Calculated properties

1. amorphous SiO₂ surface with an OH density of 4.1 nm⁻², reaction C4H10O3P* + H2 → BuPO3H2 + H* at a full inhibitor layer of butylphosphonic acid (bound by BuPO3H2 + OH* → PC4H10O3* + H2O; 3.4 per nm²), surface cell area 1.45 nm², p = 10 Pa: transition-state theory on optB88-vdW//r²SCAN+rVV10 (remark: r2SCAN+rVV10 missed its lab check on layers' densities and losses; one patch of a glass that a learned potential made; the slab has a lower form) Arrhenius activation energy Ea with the adsorbed state as initial state, T = 250 °C 1.55 eV, log10 of the rate constant from the adsorbed state in s⁻¹ at 250 °C -5.7, log10 of the reverse rate constant in s⁻¹ at 250 °C 3.6, Ea for desorption of the gaseous product (Arrhenius, 250 °C) 1.50 eV, decadic logarithm of the rate constant for release of the gaseous product from the surface in s⁻¹ at 250 °C 4.9, log10 of the probability of reaction per gas-surface collision at 250 °C -18.1
2. amorphous Al₂O₃ surface with an OH density of 7.2 nm⁻², reaction [C2H3O2]* + MoCp2H2 → H* + [C2H3O2]MoH(C5H5)2* (MoCp2H2 = bis(cyclopentadienyl)dihydridomolybdenum) at a full inhibitor layer of acetic acid (bound by AcOH + OH* → C2H3O2* + H2O; 5.4 per nm²), less one molecule per cell,, surface cell area 1.11 nm², p = 10 Pa: transition-state theory on ωB97M-V//r²SCAN+rVV10 (remark: not checked against measurements; from a constrained structure, not a true saddle; one patch of a glass that a learned potential made; the reference layer relaxed to a lower form; the slab has a lower form; with estimated vibrations) Arrhenius activation energy Ea with the adsorbed state as initial state, T = 250 °C 2.04 eV, log10 of the rate constant from the adsorbed state in s⁻¹ at 250 °C -7.4, log10 of the reverse rate constant in s⁻¹ at 250 °C 11.5, log10 of the forward rate per site in s⁻¹ at 250 °C, ignoring the reverse reaction -12.3
3. amorphous HfO₂ surface with an OH density of 6.7 nm⁻², reaction MoCl5 → MoCl4* + Cl*, surface cell area 1.19 nm², p = 10 Pa: transition-state theory on r²SCAN+rVV10 (remark: this method missed its lab check on sticking probabilities; includes a rearrangement of the surface; one patch of a glass that a learned potential made; other bonds change too) Arrhenius activation energy Ea with the adsorbed state as initial state, T = 250 °C 0.35 eV, log10 A (s⁻¹), reaction from the adsorbed state, 250 °C 12.0, log10 of the rate constant from the adsorbed state in s⁻¹ at 250 °C 8.6
4. amorphous Si3N4 with 4.3 NH2 and 4.3 NH per nm², reaction [C4H10N]H* + RuO4 → [C4H10N]ORuO2(OH)* at a full inhibitor layer of butylamine (bound by BuNH2 → C4H11N*; 1.7 per nm²), 1.16 nm² cell, gas at 10 Pa: transition-state theory on optB88-vdW//r²SCAN+rVV10 (remark: not checked against measurements; its edge-sharing tetrahedra may be unusually reactive; its electronic state is in doubt; one patch of a glass that a learned potential made; the adsorbed precursor is ionized, so this holds only at about one per cell; the slab has a lower form; with estimated vibrations) Arrhenius activation energy Ea with the adsorbed state as initial state, T = 250 °C 0.90 eV, log10 of the rate constant from the adsorbed state in s⁻¹ at 250 °C 2.7